[SevenNet-0 (machine-learned potential)] KHBr2 (R-3m), on the lattice of KHCl2 (remark: without LO-TO splitting): highest phonon wavenumber at q = 0 (without LO–TO splitting) = 1179 1/cm